DFT results

Formula & System & Functional & Remark & Result \\
\hline
amorphous Al2O3 surface with an OH density of 7.2 nm⁻² & MoO2Cl2 adsorbed on a full inhibitor layer of (dimethylamino)dimethyl(3,3,3-trifluoropropyl)silane (bound by SiMe2(C2H4CF3)(NMe2) + H* → SiC5H10F3* + C2H7N; 1.8 per nm²), less one molecule per cell,, 1.11 nm² supercell, gas pressure 10 Pa & transition-state theory on r2SCAN+rVV10 & not checked against measurements; one patch of a glass that a learned potential made; the slab has a lower form; with estimated vibrations & base-10 logarithm of the equilibrium fractional coverage of the intact adsorbate at 400 °C, without reactions -2.3 \\
OH-terminated a-WO3 (4.1 OH/nm²) as a model for tungsten native oxide & H2 adsorbed on a full inhibitor layer of trimethoxy(propyl)silane (bound by Si(nPr)(OMe)3 + H* → SiC5H13O2* + CH4O; 2.0 per nm²), 1.46 nm² supercell, gas pressure 10 Pa & transition-state theory on r2SCAN+rVV10 & this method missed its lab check on layers' densities and losses; one patch of a glass that a learned potential made & base-10 logarithm of the equilibrium fractional coverage of the intact adsorbate at 250 °C, without reactions -7.7 \\
amorphous SiO2 surface with an OH density of 4.1 nm⁻² & MoCl5 adsorbed on a full inhibitor layer of benzoic acid (bound by PhCOOH + OH* → C7H5O2* + H2O; 3.4 per nm²), less one molecule per cell,, 1.45 nm² supercell, gas pressure 10 Pa & transition-state theory on r2SCAN+rVV10 & not checked against measurements; one patch of a glass that a learned potential made; the slab has a lower form; with estimated vibrations & base-10 logarithm of the equilibrium fractional coverage of the intact adsorbate at 400 °C, without reactions -4.7 \\
clean TiN(100) & bis(cyclopentadienyl)nickel adsorbed, 1.16 nm² supercell, gas pressure 10 Pa & transition-state theory on r2SCAN+rVV10 & not checked against measurements; the adsorbed molecule has a nearly broken bond & base-10 logarithm of the equilibrium fractional coverage of the intact adsorbate at 250 °C, without reactions 0.0 \\
clean Ir(111) surface & MoCl5 adsorbed on a full inhibitor layer of aniline (bound by aniline → aniline*; 1.3 per nm²), less one molecule per cell,, 1.59 nm² supercell, gas pressure 10 Pa & transition-state theory on r2SCAN+rVV10 & not checked against measurements; with estimated vibrations & base-10 logarithm of the equilibrium fractional coverage of the intact adsorbate at 400 °C, without reactions 0.0 \\
bare Ru(0001) & bis(cyclopentadienyl)dimethylhafnium adsorbed on a full inhibitor layer of butanal (bound by butanal → C4H7O* + ½ H2; 3.8 per nm²), 1.57 nm² cell, gas at 10 Pa & transition-state theory on rev-vdW-DF2//r2SCAN+rVV10 & not checked against measurements; with estimated vibrations & base-10 logarithm of the equilibrium fractional coverage of the intact adsorbate at 250 °C, without reactions -8.9 \\
Mo(110), with half a layer of O in threefold hollows (2×1) & bis(ethylcyclopentadienyl)ruthenium adsorbed on a full inhibitor layer of butanethiol (bound by BuSH → C4H9S* + ½ H2; 5.0 per nm²), less one molecule per cell,, 1.82 nm² cell, gas at 10 Pa & transition-state theory on r2SCAN+rVV10 & not checked against measurements; a better pose may have been missed; the reference layer relaxed to a lower form; with estimated vibrations & base-10 logarithm of the equilibrium fractional coverage of the intact adsorbate at 250 °C, without reactions -9.0 \\
amorphous HfO2 surface with an OH density of 6.7 nm⁻² & HfCl4 adsorbed on a full inhibitor layer of 1,2-ethanedithiol (bound by ethanedithiol + OH* → C2H5S2* + H2O; 3.3 per nm²), 1.19 nm² supercell, gas pressure 10 Pa & transition-state theory on rev-vdW-DF2//r2SCAN+rVV10 & not checked against measurements; one patch of a glass that a learned potential made; with estimated vibrations & base-10 logarithm of the equilibrium fractional coverage of the intact adsorbate at 250 °C, without reactions -4.6 \\
hydroxylated (0001) surface of wurtzite ZnO with 5.6 bridging OH groups per nm² & MoCl5 adsorbed on a full inhibitor layer of (dimethylamino)trimethylsilane (bound by SiMe3(NMe2) + H* → SiC3H9* + C2H7N; 2.8 per nm²), 1.44 nm² supercell, gas pressure 10 Pa & transition-state theory on r2SCAN+rVV10 & not checked against measurements; the polar slab has an unscreened field; with estimated vibrations & base-10 logarithm of the equilibrium fractional coverage of the intact adsorbate at 400 °C, without reactions -10.0 \\
amorphous Si3N4, surface groups: 4.3 NH2/nm² + 4.3 NH/nm² & tris(methylcyclopentadienyl)yttrium adsorbed, 1.16 nm² supercell, gas pressure 10 Pa & transition-state theory on optB88-vdW//r2SCAN+rVV10 & not checked against measurements; one patch of a glass that a learned potential made; the reference surface relaxed to a lower form; the slab has a lower form & base-10 logarithm of the equilibrium fractional coverage of the intact adsorbate at 250 °C, without reactions -0.2 \\
native-oxide model for ruthenium consisting of a disordered RuO2 layer on Ru(0001) with 3.8 OH per square nanometre & H2O adsorbed on a full inhibitor layer of butanethiol (bound by BuSH + OH* → C4H9S* + H2O; 3.8 per nm²), 1.57 nm² supercell, gas pressure 10 Pa & transition-state theory on r2SCAN+rVV10 & this method missed its lab check on layers' densities and losses; its electronic state is in doubt; one patch of a glass that a learned potential made & base-10 logarithm of the equilibrium fractional coverage of the intact adsorbate at 250 °C, without reactions -4.2 \\
clean Cu(111) surface & SiH3(NSi2H6) adsorbed on a full inhibitor layer of butanethiol (bound by BuSH → C4H9S* + ½ H2; 6.1 per nm²), 1.48 nm² supercell, gas pressure 10 Pa & transition-state theory on r2SCAN+rVV10 & not checked against measurements; with estimated vibrations & base-10 logarithm of the equilibrium fractional coverage of the intact adsorbate at 250 °C, without reactions -10.1 \\
uncovered cubic TaN(100) in a distorted form & bis(ethylcyclopentadienyl)ruthenium adsorbed, 1.54 nm² supercell, gas pressure 10 Pa & transition-state theory on r2SCAN+rVV10 & not checked against measurements; a structure isn't fully relaxed; the ideal slab's distortion is peculiar to this cell & base-10 logarithm of the equilibrium fractional coverage of the intact adsorbate at 250 °C, without reactions -2.7 \\
bare CoSi2(111), ending in a Si-Co-Si trilayer & tricarbonyl(trimethylenemethane)ruthenium adsorbed, 1.10 nm² cell, gas at 10 Pa & transition-state theory on r2SCAN+rVV10 & not checked against measurements; a lower, reacted state exists; includes a rearrangement of the surface; the adsorbed molecule has a nearly broken bond & base-10 logarithm of the equilibrium fractional coverage of the intact adsorbate at 250 °C, without reactions 0.0 \\
Si(110) slab with one H adsorbed on each Si atom of the top layer & (cyclopentadienyl)tris(dimethylamido)hafnium adsorbed, 1.25 nm² supercell, gas pressure 10 Pa & transition-state theory on optB88-vdW//r2SCAN+rVV10 & not checked against measurements & base-10 logarithm of the equilibrium fractional coverage of the intact adsorbate at 250 °C, without reactions -8.0 \\
hydroxylated m-ZrO2(-111) with 4.5 bridging OH/nm² & tetrakis(dimethylamido)zirconium adsorbed on a full inhibitor layer of aniline (bound by aniline + OH* → C6H6N* + H2O; 2.3 per nm²), less one molecule per cell,, 1.33 nm² supercell, gas pressure 10 Pa & transition-state theory on optB88-vdW//r2SCAN+rVV10 & not checked against measurements; with estimated vibrations & base-10 logarithm of the equilibrium fractional coverage of the intact adsorbate at 250 °C, without reactions -2.0 \\